Calculated properties

Compound; System; Functional; Remark; Result
a-GeS2; one N2 molecule, at one cell's bottleneck, centred 2.45 Å from the nearest atom of the undisturbed glass, closest contact N to S 3.10 Å; r2SCAN on r2SCAN+rVV10 geometries; "not checked against measurements; a learned potential made the glass; the top is approximate, as no saddle converged"; "overall permeation barrier along the optimal minimum-energy path (MEP) through the glass, referenced to the isolated gas species 0.73 eV; diffusion barrier (highest point on the lowest-barrier path through the glass, relative to the lowest-energy site) 0.60 eV"
a-HfAl2O5; one Kr atom, at one cell's bottleneck, in a ring of 4 Al, 1 Hf and 5 O atoms, centred 1 Å from the nearest atom of the undisturbed glass, closest contact Kr to O 2.55 Å; r2SCAN on r2SCAN+rVV10 geometries; "not checked against measurements; a learned potential made the glass; bonds of the glass change; one of the path's saddles is unconfirmed, so the barrier may be too low; a lower path may be missing"; overall permeation barrier along the optimal minimum-energy path (MEP) through the glass, referenced to the isolated gas species 7.00 eV
amorphous TiSi2O6; one Xe atom; r2SCAN+rVV10; "not checked against measurements; a learned potential made the glass"; "median of E_TS − E_gas for permeation over 5 cells (TS: highest point of the easiest path through the glass, gas: free-gas reference state) 2.71 eV; permeation barrier height ΔE‡ + ΔZPE (highest point of the easiest path through the glass minus the free gas, median of 5 cells) 2.73 eV"
a-GeSe2; one HCl molecule, at one cell's bottleneck, in a ring of 10 Ge and 10 Se atoms, centred 2.49 Å from the nearest atom of the undisturbed glass, closest contact H to Se 2.03 Å; PBE0-D3(BJ) on r2SCAN+rVV10 geometries; "not checked against measurements; a learned potential made the glass"; "overall permeation barrier along the optimal minimum-energy path (MEP) through the glass, referenced to the isolated gas species 0.22 eV; diffusion barrier (highest point on the lowest-barrier path through the glass, relative to the lowest-energy site) 0.74 eV"